First-principles data

Formula, Space group, System, Functional, Remark, Result
tetragonal germanium(IV) oxide, -, "Zn_Ge, Δμ_i = 0 for all elements, relative to the elemental phases", HSE, not checked against measurements, formation energy (E_F = E_g/2) 3.45 eV; defect charge state q (E_F at midgap) -2 e; formation energy at the VBM for charge state -1 6.23 eV; formation energy at the VBM for charge state -2 7.25 eV
rutile SnO2, P42/mnm, "interstitial Ag, with the pure elements as reservoirs", r²SCAN with HSE06 band edges, a lower state may be missing; not checked against measurements, formation energy (E_F = E_g/2) 3.22 eV; defect charge state q (E_F at midgap) 2 e
zinc monoxide, -, "F_O, Δμ_i = 0 for all elements, relative to the elemental phases", HSE, not checked against measurements, formation energy (E_F = E_g/2) -1.51 eV; defect charge state q (E_F at midgap) 1 e; formation energy at the VBM for charge state +1 -2.79 eV
Al₃YN₄, "Cm, No. 8", "Ni_Y, ordered alloy, under the most favorable growth conditions for the defect, Δμ_Ni = 0 eV and Δμ_Y = -2.89 eV relative to the elemental phases", r²SCAN with HSE06 band edges, the host itself is unstable; the chemical potentials are unsure; not checked against measurements, formation energy (E_F = E_g/2) 0.36 eV
ordered GeSe₀.₇₅S₀.₂₅, "P1̄, No. 2", "Zr_Ge, ordered alloy, 2i site coordinated by 1 S and 2 Se, average bond length 2.53 Å, elemental reservoirs", r²SCAN+rVV10 with HSE06 band edges, a lower state may be missing; not checked against measurements, formation energy (E_F = E_g/2) -1.78 eV; defect charge state q (E_F at midgap) 1 e
B-Ta2O5, C2/c, "interstitial Pd, with the pure elements as reservoirs", r²SCAN with HSE06 band edges, a lower state may be missing; not checked against measurements, formation energy (E_F = E_g/2) 1.98 eV; defect charge state q (E_F at midgap) 2 e
α-germanium(II) telluride, -, "Agᵢ, Δμ_i = 0 for all elements, relative to the elemental phases", r²SCAN+rVV10 with HSE06 band edges, a lower state may be missing; not checked against measurements, formation energy (E_F = E_g/2) 1.48 eV; defect charge state q (E_F at midgap) 1 e
2H-WS2, P63/mmc, "interstitial Ni, with the pure elements as reservoirs", r²SCAN+rVV10 with HSE06 band edges, a lower state may be missing; not checked against measurements, formation energy (E_F = E_g/2) 0.64 eV; defect charge state q (E_F at midgap) 0.00 e
ordered In₀.₁₂₅Al₀.₈₇₅N, "Cm, No. 8", "La_Al, chemically ordered alloy, 2a site, 4 N neighbors, mean bond length 1.91 Å, elemental reservoirs", HSE, a hybrid suits this metal reservoir poorly; not checked against measurements, formation energy (E_F = E_g/2) 2.37 eV; defect charge state q (E_F at midgap) 0.00 e; formation energy at the VBM for charge state +1 2.01 eV; formation energy at the VBM for charge state 0 2.37 eV
gallium monoarsenide, -, "Ca_Ga, Δμ_i = 0 for all elements, relative to the elemental phases", r²SCAN with HSE06 band edges, a lower state may be missing; not checked against measurements, formation energy (E_F = E_g/2) 0.38 eV; defect charge state q (E_F at midgap) -1 e
α-trisilicon tetranitride, "P31c, No. 159", "Ta_Si, 6c site, 4 nitrogen neighbours, average distance 1.74 Å, chemical potentials fixed at the pure-element values", r²SCAN with HSE06 band edges, not checked against measurements, formation energy (E_F = E_g/2) 2.27 eV; defect charge state q (E_F at midgap) 1 e
2H-moly disulfide, -, "Arᵢ, Δμ_i = 0 for all elements, relative to the elemental phases", rev-vdW-DF2 with HSE06 band edges, a lower state may be missing; not converged with the cell's size; not checked against measurements, formation energy (E_F = E_g/2) 3.65 eV; defect charge state q (E_F at midgap) 0.00 e